Calculated properties

1. Ta2Rh4Zn3 (C2/m, no. 12): r²SCAN (remark: metallic, and in good metals electrons carry most of the heat) bulk over shear modulus 3.20, longitudinal sound speed 4.89 km/s, transverse sound speed 2.30 km/s, mean sound speed 2.58 km/s, Debye temperature 316 K, minimum lattice thermal conductivity 0.89 W/(m K)
2. LiBC (P63/mmc, no. 194): r²SCAN bulk over shear modulus 1.13, longitudinal sound speed 12.6 km/s, transverse sound speed 8.03 km/s, mean sound speed 8.83 km/s, Debye temperature 1337 K, minimum lattice thermal conductivity 4.1 W/(m K)
3. Cr3NiAs4 (P2/m, no. 10): r²SCAN (remark: metallic, and in good metals electrons carry most of the heat) bulk over shear modulus 1.69, longitudinal sound speed 5.37 km/s, transverse sound speed 3.09 km/s, mean sound speed 3.43 km/s, Debye temperature 404 K, minimum lattice thermal conductivity 1.0 W/(m K)
4. Sr2(HF)2(HF2)2(PF6)F (P4122): r²SCAN bulk over shear modulus 2.14, longitudinal sound speed 4.32 km/s, transverse sound speed 2.32 km/s, mean sound speed 2.59 km/s, Debye temperature 335 K, minimum lattice thermal conductivity 0.94 W/(m K)